DFT results

InScS$_{3}$, neutral $\mathrm{V_{S}}$ (next to 1 In and 2 Sc) in a sheet, 20-atom cell, from the pure elements
functional: HSE06
formation energy: 2.06 eV

Al$_{3}$In$_{4}$As$_{6}$Sb (Cm, no. 8), neutral $\mathrm{V_{As}}$ (site 2 of 6), 42-atom cell, from the pure elements
functional: SevenNet-l3i5+D3(BJ) (machine-learned potential)
formation energy: 1.77 eV

LaPO$_{4}$ (P2$_{1}$/c, no. 14), neutral $\mathrm{H_{i}}$, 24-atom cell, from the pure elements
functional: PBEsol
formation energy: 3.12 eV

Pt$_{4}$Co$_{3}$Fe (I4/mmm, no. 139), neutral $\mathrm{V_{Pt}}$, 32-atom cell, from the pure elements
functional: PBEsol
formation energy: 2.38 eV

SnTi$_{3}$ (Pm$\bar{3}$n, no. 223), neutral $\mathrm{Ti_{Sn}}$, 32-atom cell, Sn-rich
functional: PBEsol
formation energy: 1.75 eV

Ba2Sr7 (P-31m), neutral Ba-on-Sr antisite (next to 2 Ba and 10 Sr), 27-atom cell, Sr-rich
functional: r2SCAN
formation energy: -0.07 eV

In$_{4}$RhIr$_{3}$ (I4/mmm, no. 139), neutral $\mathrm{N_{i}}$, 32-atom cell, from the pure elements
functional: HSE06
remark: doubtful: it includes the strain energy of another functional's geometry
formation energy: 3.89 eV

Y3CuO (Cmcm), neutral Cu vacancy, 30-atom cell, from the pure elements
functional: HSE06
remark: doubtful: it includes the strain energy of another functional's geometry
formation energy: 1.19 eV

beta-LiPb (Pm-3m), neutral Pb-on-Li antisite, 32-atom cell, Pb-rich
functional: PBEsol
formation energy: 0.60 eV

RhCaGeSi$_{2}$ (I4mm, no. 107), neutral $\mathrm{V_{Ca}}$, 25-atom cell, from the pure elements
functional: PET-MAD-S 1.6 (machine-learned potential)
formation energy: 3.37 eV

NbSi (P2$_{1}$3, no. 198), neutral $\mathrm{H_{i}}$, 32-atom cell, Si-rich
functional: LDA
remark: doubtful: it includes the strain energy of another functional's geometry
formation energy: -0.71 eV

ordered Sn$_{1.5}$GeSi$_{0.5}$N$_{4}$ (R3m, no. 160), neutral $\mathrm{V_{Ge}}$ (6-fold site), 56-atom cell, from the pure elements
functional: r2SCAN
formation energy: 5.67 eV